Task: estimate the TASK on r2SCAN+rVV10 geometries result for a shorted capacitor of polar (Pca21) ZrO2 (111) between Ru(0001) electrodes (6 cation planes thick, hcp Ru strained to fit the film, abrupt single-domain model, polarization counted from cubic fluorite, with 1/2 N added for each outermost cation at its top interface, polarized toward the top interface) (remark: the same calculation in HSE06 missed its lab check).
Answer: Φn (P pointing away from the interface) 2.03 eV, electron injection barrier at the electrode to which the polarization points 2.40 eV, φBp at the interface where P points from the electrode into the film 3.08 eV and φBp at the interface where P points from the film into the electrode 2.70 eV

Q: What does RPBE//rev-vdW-DF2 give for the reaction Co(tmeda)Cl2(g) + 2/3 NH3(g) → Co(s) + CH3N(CH3)CHCHN(CH3)CH3(g) + H2(g) + 1/3 N2(g) + 2 HCl(g) (tmeda: tetramethylethylenediamine) (remark: this method missed its lab check, putting depositions too far uphill)?
A: The electronic energy change of the reaction, ΔE is 1.92 eV, the ΔrG at 200 °C, pi = 1 bar for every gas is -0.32 eV, the ΔrG at 300 °C, pi = 1 bar for every gas is -0.68 eV and the ΔrG at 400 °C, pi = 1 bar for every gas is -1.05 eV.

Task: estimate the r2SCAN ΔSCF result for a Ga atom (with a share of the trapped electrons; neighbours O at 1.86, 1.95 and 2.01 Å; nearest metal Zn at 2.42 Å; 1.7 Å from the defect) at an O vacancy with one H 2.3 Å away (charge -1; as H on metal; the missing O was bonded to 2 Ga and 1 Zn; the metals nearest to the vacant site are Zn at 1.2 Å, Ga at 1.7 Å, Ga at 2.5 Å, Ga at 3.0 Å and Ga at 3.1 Å) in a-GaZnO (Ga:Zn = 2:1) (remark: not checked against measurements; a learned potential made the glass; metals trap two of the electrons; without the cell's charged background, about 0.2 eV higher per unit of positive charge).
Answer: ΔBE(Ga 2p) relative to the Ga mean in the defect-free film -0.62 eV

Q: What does RPBE//rev-vdW-DF2 give for O adsorbed as a single atom on Ru(101̄5) carrying 2.4 CH3C(NCH3)2 fragments/nm² (1.69 nm² cell, Me-amd: N,N'-dimethylacetamidinate) (remark: the same calculation in rev-vdW-DF2 missed its lab check on clean surfaces)?
A: The ΔE_form (ref. H₂O(g) and H₂(g)) is 0.29 eV.

Task: estimate the r2SCAN+rVV10 on rescaled r2SCAN geometries result for fluorine hopping between interstitial positions in Re (No. 194) (remark: not checked against measurements; reaching this path from the most stable site may cost more).
Answer: migration energy Em along [001] excluding zero-point energy 0.94 eV and migration energy Em along [001] including r2SCAN ZPE 0.92 eV

Task: estimate the LAK on r2SCAN geometries result for a Zn atom (bonded to 4 O; 3.36 Å from the defect) at interstitial H (charge -1; as a hydroxyl; nearest metals Zn at 2.7 Å, In at 2.7 Å, Zn at 2.8 Å, Zn at 3.1 Å and Zn at 3.1 Å) in a-InZnO (In:Zn = 1:2) (remark: such values missed their lab check; a learned potential made the glass; it may ionize in a larger cell; metals trap two of the electrons, and in HSE06 such forms are almost never as stable as charge +1; includes a lasting rearrangement of the glass).
Answer: ⁶⁷Zn quadrupole coupling C_Q (eQV_zz/h) 17.5 MHz

Task: estimate the ωB97M-V/C-PCM//B3LYP-D4 result for the aqueous cleavage of the Si-Br bond of Si(SiH3)3-Br (a cluster model of silicon after a halogen's etch) by HF2⁻ (6 further explicit waters, etchant at 1 mol/L, associative path) (remark: this method missed its lab check).
Answer: complexation free energy at 25 °C (reactant complex minus separated reactants) 22.2 kJ/mol, free energy of the Si–F bond-forming transition state TS1 relative to the isolated reactants at 25 °C 24.4 kJ/mol, free energy of the adduct intermediate relative to the isolated reactants at 25 °C -21.7 kJ/mol and Gibbs free energy of the product complex relative to the separated reactants at 25 °C -17.0 kJ/mol

Q: What does rev-vdW-DF2 give for atomic N adsorbed on Al/Co-terminated CoAl(110) precovered with 3.3 I per nm² (0.91 nm² cell) (remark: this method missed its lab check on clean surfaces)?
A: The ΔE_form (ref. NH₃(g) and H₂(g)) is 0.19 eV and the change in adsorption energy relative to the clean surface (positive = weaker binding) is 0.14 eV.